{"formula": "dissociation of adsorbed CH3CH2CH into CH3CH2C* and H* on Al-terminated Al3Ta(110)", "xc": "harmonic transition-state theory on r²SCAN+rVV10//rev-vdW-DF2", "remark": "the same calculation in rev-vdW-DF2 missed its lab check on barriers", "log10 of the forward rate constant in s⁻¹ at 200 °C": 5.1, "log10 of the forward rate constant in s⁻¹ at 300 °C": 6.5, "log10 of the forward rate constant in s⁻¹ at 400 °C": 7.5, "log10 kb (s⁻¹ per site, unit coverages) at 300 °C": 10.9}
{"formula": "CF3 on the Si(100)-(2×1):H surface, one H on every dimer atom", "case": "coverage 0.85 per nm², reacted: split into CF2 (on Si) and F (on Si), 1 C-F bond opened", "xc": "RPBE-D3//r²SCAN+rVV10", "remark": "not checked against measurements; other products may be lower", "adsorption energy with surface reaction, referenced to the gas-phase molecule (exothermic negative) [eV]": -1.45}
{"formula": "the aqueous cleavage of the Si-O bond of Si(OH)3-OAl(OH)2(H2O) (a cluster model of a silicate of Al) by F⁻", "case": "3 further explicit waters, etchant at 1 mol/L, associative path", "xc": "ωB97M-V/C-PCM//B3LYP-D4", "remark": "this method missed its lab check; the change with temperature is unreliable; the metal has fewer neighbors than in many solids, so may react far more easily than its film; the metal may hold too few waters; forms with a further bridge, which can be much lower, were left out", "log10 of the per-bond transition state theory rate in s⁻¹ at 80 °C in 1 M etchant": 3.0}
{"formula": "bare Pt(111) surface", "case": "reaction Mo(cht)(CO)3 → Mo(cht)(CO)2* + CO* (Mo(cht)(CO)3 = tricarbonyl(cycloheptatriene)molybdenum), 1.07 nm² surface unit cell", "xc": "RPBE//r²SCAN+rVV10", "remark": "r2SCAN+rVV10 missed its lab check on barriers; a lower, reacted state exists; crowded by its periodic images; its electronic state is in doubt; the adsorbed molecule has a nearly broken bond", "activation barrier from the adsorbed state [eV]": 0.47}
{"formula": "β-Ga2O3", "sg": "C2/m", "case": "Li on Ga's site, in its lowest form at each charge", "xc": "HSEsol", "remark": "not checked against measurements", "relaxation volume for q = -2, EF at the VBM [Å^3]": 3.0, "relaxation volume (charge state -2, electron reservoir at the CBM) [Å^3]": -11.2, "∂E^f/∂ε_biax, (001) plane, tensile ε > 0, q = -2, EF = VBM [meV/%]": -43, "formation energy change per unit tensile strain under [100] uniaxial stress, q = -2, EF at the valence band maximum [meV/%]": -4}
{"formula": "low-density amorphous InGaZnO4 (5.53 g/cm³)", "case": "O atom (bonded to 2 In and 1 Ga; 2.95 Å from the defect) at an O vacancy (charge +2; the missing O was bonded to 1 In, 1 Ga and 2 Zn; nearest metals Ga at 2.4 Å, In at 2.5 Å, Zn at 2.5 Å, Zn at 2.8 Å and Ga at 3.2 Å)", "xc": "DFT-r2SCAN", "remark": "not checked against measurements; a learned potential made the glass; without the cell's charged background, about 0.2 eV higher per unit of positive charge; with the core hole its sign may differ", "initial-state O 1s binding energy relative to the average for oxygen in the defect-free film [eV]": -0.24, "O 1s binding energy shift in the initial-state approximation, relative to the same atom without the defect [eV]": 0.19}
{"formula": "amorphous Al2O3 film surface with an areal OH density of 7.2/nm²", "case": "reaction PhCOOH → C7H5O2* + H* (by O-H scission; PhCOOH = benzoic acid), 1.11 nm² surface unit cell", "xc": "r²SCAN+rVV10", "remark": "one patch of a glass that a learned potential made; other bonds change too; the slab has a lower form", "qB(reacting Al, TS) from Bader charge analysis [e]": 2.60, "qB(reacting H, TS) from Bader charge analysis [e]": 0.63}
{"formula": "pristine Mo(110)", "case": "C atom (in C2H5Zn; bonded to 3 H and C) of the adsorbed product of the step ZnEt2 → ZnEt* + Et*, surface coverage 0.89 nm⁻²", "xc": "r²SCAN+rVV10", "remark": "the product may have lower forms", "shortest C–H bond length [Å]": 1.09, "longest C–H bond length [Å]": 1.10, "interatomic distance between bonded C atoms [Å]": 1.53, "Δz above the uppermost heavy atom of the adsorbate-free surface [Å]": 4.1}